Computed values

Compound & Symmetry & Theory & Result \\
\hline
CrPS₄ & P1̄ & r2SCAN+rVV10 & average Bader charge of Cr 1.40 e; average Bader charge of P 1.66 e; average Bader charge of S -0.76 e \\
Sc₄RuRh & P4/mmm & r2SCAN & average Bader charge of Sc 1.24 e; average Bader charge of Ru -2.51 e; average Bader charge of Rh -2.45 e \\
Sr2Pt3AuSi4 & P-4m2 & r2SCAN & average Bader charge of Sr 1.40 e; average Bader charge of Pt -1.56 e; average Bader charge of Au -0.88 e; average Bader charge of Si 0.69 e \\
Hf₂Ni₆Ga & P3̄m1 & r2SCAN & average Bader charge of Hf 1.69 e; average Bader charge of Ni -0.57 e; average Bader charge of Ga 0.02 e \\
Ca₆ZnGa & I4/mmm & r2SCAN & average Bader charge of Ca 0.71 e; average Bader charge of Zn -1.94 e; average Bader charge of Ga -2.31 e \\
RhSi₄P₄ & P1 & r2SCAN & average Bader charge of Rh -0.58 e; average Bader charge of Si 1.63 e; average Bader charge of P -1.49 e \\
Ir₆ZnGa₅ & Cmmm & r2SCAN & average Bader charge of Ir -0.86 e; average Bader charge of Zn 0.67 e; average Bader charge of Ga 0.90 e \\
monoclinic DyNbO₄ & - & r2SCAN & average Bader charge of Dy 2.27 e; average Bader charge of Nb 2.80 e; average Bader charge of O -1.27 e \\
BaCuGa₂Si & Imm2 & r2SCAN & average Bader charge of Ba 1.19 e; average Bader charge of Cu -0.24 e; average Bader charge of Ga -0.15 e; average Bader charge of Si -0.64 e \\
VCrGa & I4mm & r2SCAN & average Bader charge of V 0.56 e; average Bader charge of Cr -0.01 e; average Bader charge of Ga -0.55 e \\
La₂SeS & Pmmn & r2SCAN+rVV10 & average Bader charge of La 1.55 e; average Bader charge of Se -1.51 e; average Bader charge of S -1.60 e \\
Cs2AgF4 & I4/mmm & r2SCAN & average Bader charge of Cs 0.91 e; average Bader charge of Ag 1.20 e; average Bader charge of F -0.76 e \\
YZn₂Ga₃ & P1̄ & r2SCAN & average Bader charge of Y 1.68 e; average Bader charge of Zn -0.19 e; average Bader charge of Ga -0.43 e \\
Y₃InO & P1 & r2SCAN+rVV10 & average Bader charge of Y 1.23 e; average Bader charge of In -2.00 e; average Bader charge of O -1.53 e \\
Ba₂Eu₂Cu₂Ti₂O₁₁ & P4/mmm & r2SCAN+U & average Bader charge of Ba 1.58 e; average Bader charge of Eu 2.06 e; average Bader charge of Cu 1.11 e; average Bader charge of Ti 2.37 e; average Bader charge of O -1.30 e \\
Ca₂MgPt₂In₃ & Cm & r2SCAN & average Bader charge of Ca 1.39 e; average Bader charge of Mg 1.45 e; average Bader charge of Pt -1.95 e; average Bader charge of In -0.11 e \\